## gas-phase reaction Ta(OtBu)5 + H2O → Ta(OH)(OtBu)4 + tBuOH
ωB97M-V//PBE0-D3(BJ) results
remark: not checked against measurements; the saddle lies below the separated products; the reactants first form a complex; the barrier from the reactants' complex may be much higher
activation enthalpy at 298 K (one step, from separated reactants): -23.9 kJ/mol
Gibbs energy of activation at 298 K and 1 bar (one step, from separated reactants): 27 kJ/mol
Gibbs energy of activation at 500 K and 1 bar (one step, from separated reactants): 61 kJ/mol
Gibbs energy of activation at 700 K and 1 bar (one step, from separated reactants): 94 kJ/mol

## aqueous [Ni(C2H3O2)(H2O)5]⁺, octahedral, triplet, ligand bound by 1 carboxyl O; ligand, in any protonation state: acetate
ωB97M-V/SMD//B3LYP-D4 with no outer waters results
intrinsic atomic orbital charge on Ni: 1.39 e
intrinsic atomic orbital charge on the acetate ligand: -0.76 e
mean intrinsic atomic orbital charge per water ligand: 0.07 e
intrinsic atomic orbital charge on the most positive H: 0.434 e
spin population on Ni: 1.77

## polar orthorhombic (Pca21) Hf0.5Zr0.5O2 with Ti on 12.5% of the cation sites, stress-free, one quasi-random Hf14Zr14Ti4O64 cell, uniform polarization reversal with the polar and spacer layers swapping roles
r2SCAN results
remark: the same calculation in r2SCAN+rVV10 missed its lab check; another path to the same state is lower; real films switch at far lower fields
intrinsic coercive field from the path's steepest slope (forward): 7.0 MV/cm
intrinsic coercive field from the path's steepest slope (backward): 11.0 MV/cm

## thermal ALD of NiSi2 on Si-terminated NiSi2(111) from Ni(Me-amd)2, then SiH3N(CH3)2, doses: 10 Pa for 2 s then 100 Pa for 10 s, with 5 s purges, Me-amd: N,N'-dimethylacetamidinate
a mean-field microkinetic model on rev-vdW-DF2 (worse than guessing on published processes) results
remark: this model missed its lab check; growth from the precursor alone may be false; the precursor already loosens a ligand as it lands; the model has no sink for the precursor's carbon, so any that stays limits growth; saturation is unsure, as dense layers rebuild the surface; no growth of NiSi2, with solid Si3N4 favoured; that may be false, as this functional puts deposition too far uphill; not yet steady
net Ni growth per cycle (100 °C): 0.0077 atoms/nm²
net Si growth per cycle (100 °C): 0.015 atoms/nm²

## the aqueous cleavage of the Si-Si bond of Si(SiH3)(OH)2-SiH3 (a cluster model of silicon) by water (helped by F⁻), 3 further explicit waters, etchant at 1 mol/L, associative path
r²SCAN-D4/SMD//B3LYP-D4 results
remark: this method missed its lab check
Gibbs energy barrier at 25 °C (largest rise from the reactants or any minimum reached first): 68.0 kJ/mol
log10 of the Eyring rate per bond in s⁻¹ (25 °C, 1 mol/L of etchant): 0.9

## wurtzite ZnS with Ca on 16.7% of the cation sites, stress-free, one quasi-random Zn40Ca8S48 cell, single domain
PBEsol results
remark: not checked against measurements
piezoelectric constant e31: -0.26 C/m²
piezoelectric constant e15: -0.16 C/m²
piezoelectric constant e31,f of a clamped film: -0.67 C/m²

## clean Si(111)-2×2 with adatoms, reaction NH3(g) → NH2* + H* (dissociative adsorption; NH2 goes to the Si adatom and H to the Si rest atom) at an adatom and the nearest rest atom (bare Si and bare Si), 1.54 nm² cell
r²SCAN+rVV10 results
remark: this method missed its lab check on barriers; a spin crossing wasn't calculated; the surface has already gained unpaired spins
activation barrier (from the adsorbed state): 0.66 eV

## AlMeCl2 adsorbed on bare Ge(100), with buckled dimers (p(2×2)), coverage 0.78 per nm², intact
r²SCAN+rVV10 results
shortest bond from adsorbate Cl to surface Ge: 2.54 Å
shortest bond from adsorbate Al to surface Ge: 2.48 Å
largest change in Al-Cl bond length on adsorption: 0.199 Å
largest change in Al-C bond length on adsorption: 0.013 Å
largest change in C-H bond length on adsorption: 0.002 Å